TaCl5* → TaCl4* + Cl* on Si-terminated TaSi2(10-12) with 11.8 Si/nm² preadsorbed, cell cross-section 1.53 nm^2 by rev-vdW-DF2 => Ta-Cl distance in the transition state (breaking bond) 3.73 Å, magnitude of the transition state's imaginary frequency (rigid slab) 19 cm-1, net Bader charge on the adsorbate in the transition state -0.62 e, zero-point correction to the forward barrier 0.00 eV